[r2SCAN ΔSCF on r2SCAN+rVV10 geometries] β-Si3N4(0001) with 6.0 NH2 and 6.0 NH per nm², N atom (in ClH7HfN3Si; bonded to 2 H and Hf; accepting an H bond from N) of the adsorbed product of the step Hf-N-H* + SiH2Cl2 → Hf-N-SiH2Cl* + HCl (earlier: HfCl4 binds at N-H and loses Cl as HCl, then NH3 replaces the grafted group's Cl with NH2, releasing HCl (three times)), coverage 0.67 per nm² (remark: its lab check passed, but had no case like this; the product may have lower forms): E_B(N 1s) (adsorbate-free surface E_vac = 0, calibrated to one experimental line) = 401.24 eV, N 1s chemical shift referenced to the substrate's own N 1s line = 0.82 eV, initial-state contribution to the N 1s core-level shift relative to the substrate peak = 0.12 eV, final-state contribution to the N 1s core-level shift relative to the substrate peak = 0.70 eV
[PBEsol ΔSCF on r2SCAN+rVV10 geometries] SiO₂(101) (α-cristobalite, 4.9 NH₂ nm⁻²), surface N atom (bonded to 2 H and Si; level with the surface's top heavy atom; one of 4 alike) (remark: its lab check passed, but had no case like this; one of several forms of this termination; the surface is metastable, as it has a lower form): N 1s core-electron binding energy (CEBE) relative to vacuum after calibration to a single measured line = 403.11 eV